A (001) slab of YScN2 [I41/amd, No. 141] (13.9 Å film) was studied in TASK, where its conduction band minimum below the vacuum level equals 1.9 eV.

Cd substituting for Ag (site 1 of 3) in Ag6Cu [I4/mmm] (1 in 30) was studied in r2SCAN+SOC (remark: doubtful: it includes the strain energy of another functional's geometry), where its ΔE_sub equals -0.2 eV.

Within GGA-PBEsol, Li substituting for Pt in Pt2Si [I4/mmm] (1 in 32) is found to have a N(E) within ~0.4 eV of EF of 0.300 states/eV per atom.

Within r²SCAN, a neutral S-on-As antisite in a sheet of MnAsS4 (36-atom cell) is found to have a N(E) within ~0.4 eV of EF of 0.177 states/eV per atom, a spin polarization near EF of 11.36 %, a net μ_spin per cell of 13.9 Bohr magnetons and a maximum spin magnetic moment on a single atom of 2.810 Bohr magnetons.

Rb4KI5 [I4/mmm, No. 139] was studied in MACE-MPA-0 (machine-learned potential), where its E_form equals -1.6 eV atom⁻¹.

Within r²SCAN, As-site Be (Be_As) in Ge2As2Te5 [P-3m1, No. 164] (1 in 8) is found to have a calculated largest energy gap near the Fermi level of 0.299 eV and a calculated occupied-unoccupied gap of 0.000 eV.

A (11-20) slab of ZrNb3CN3 [P3m1, No. 156] (7.6 Å film) was studied in r2SCAN+SOC, where its N(E) within ~0.2 eV of EF equals 0.546 states/eV per atom.

Within HSE, a (110) slab of VMo3 [Fm-3m, No. 225] (8.7 Å film) is found to have a WF of 4.7 eV.

Mg2ScTiRh2Pt2 [P-42m, No. 111] was studied in r²SCAN, where its calculated band gap Eg equals 0.0 eV.

Within GGA-PBEsol, Pt4AuSn [P21/m, No. 11] is found to have an E_form of -0.2 eV atom⁻¹.

Within r²SCAN, a (110) film of Hf5In3 (about 11 Å thick ({100} on the underlying cubic axes), with Ga for the outermost In) is found to have a calculated band gap Eg of 0.0 eV.

A (110) slab of Y2HfN3 [I4/mmm, No. 139] (9.5 Å film) was studied in GGA-PBEsol, where its N(E) within ~0.2 eV of EF equals 0.190 states/eV per atom.

Ni2CuAl4 [Amm2, No. 38] was studied in PET-OMat-S (machine-learned potential), where its frequency of the lowest Γ-point optical mode (negative values denote imaginary frequencies) equals 73.80 cm^-1.

Mo-site Cu (Cu_Mo) in beta-MoSi2 [P6222, No. 180] (1 in 9) was studied in PET-OMAD-S (machine-learned potential), where its ΔE_sub equals 3.3 eV.

Cu2In [Fd-3m] was studied in r²SCAN (remark: doubtful), where its N(E) within ~0.4 eV of EF equals 0.267 states/eV per atom.

Ba2Au4GaGe3 [P-4m2, No. 115] was studied in r2SCAN+SOC, where its N(E) within ~0.4 eV of EF equals 0.447 states/eV per atom.

MgZrNi2Bi2 [I-42d] was studied in PET-OMat-S (machine-learned potential), where its B0 equals 89 GPa.

Within r2SCAN+rVV10, Ge8S3Se3Te2 [Cm] is found to have an average interlayer spacing of 11.08 Å.

Within r2SCAN+rVV10, B substituting for Zn (site 2 of 3) in 6H-ZnS [P63mc] (1 in 18) (remark: doubtful) is found to have a net μ_spin per cell of 0.375 Bohr magnetons and a maximum spin magnetic moment on a single atom of 0.041 Bohr magnetons.

Within LDA, Ca2AlF8 [C2/m] is found to have a volume per atom of 12 Å3/atom.

Within HSE, a (110) slab of RhPdNiAl [F-43m, No. 216] (4.2 Å film) (remark: doubtful: it includes the strain energy of another functional's geometry) is found to have a surface energy of 1.5 J m-2.

Within GGA-PBEsol, the (100) surface of BaAg2BiAs [P4/nmm] (7.0 Å film) is found to have an average nearest-neighbor distance of 2.798 Å, a slab thickness between the outermost nuclei of 5.069 Å and a smallest interatomic separation of 2.588 Å.

A film, in (110) orientation, of Cs2Ga2As2O (about 8 Å thick (on the ordered crystal's own axes), with Tl for the outermost Cs) was studied in GGA-PBEsol, where its calculated min. direct gap equals 1.385 eV.

Al-site Mg (Mg_Al) in A15 Mo3Al [Pm-3n, No. 223] (1 in 8) was studied in r²SCAN, where its N(E) within ~0.4 eV of EF equals 0.410 states/eV per atom.

Y2AsSb [P63/mmc, No. 194] was studied in HSE (remark: doubtful: it includes the strain energy of another functional's geometry), where its E_form equals -1.6 eV atom⁻¹.

Within HISS, a neutral Nb-on-Rh antisite in ScNbRuRh [F-43m] (32-atom cell) is found to have a N(E) within ~0.4 eV of EF of 0.520 states/eV per atom.

NiHfAs2 [P4/nmm, No. 129] was studied in HSE, where its calculated band gap Eg equals 0.0 eV.

A (100) slab of LaCoAl [Pbcm, No. 57] (11.1 Å film) was studied in HSE, where its calculated band gap Eg equals 0.0 eV.

Within optB88-vdW, Bi-site In (In_Bi) in YAuBi2 [P4/mmm, No. 123] (1 in 16) (remark: doubtful: it includes the strain energy of another functional's geometry) is found to have a ΔE_sub of -0.3 eV.

Within PET-MAD-S 1.6 (machine-learned potential), Pd-site Au (Au_Pd) in Zr2PtPdAl2 [P-6m2, No. 187] (1 in 6) is found to have a ΔE_sub of 0.2 eV.

Within MS-B86bl, Al-site Hg (Hg_Al) (12-fold site) in Au7Al5 [C2/m, No. 12] (1 in 15) (remark: doubtful: it includes the strain energy of another functional's geometry) is found to have a ΔE_sub of 1.4 eV.

Within WC, Sr2Pt4PdGa3 [P-4m2] is found to have a N(E) within ~0.4 eV of EF of 0.456 states/eV per atom.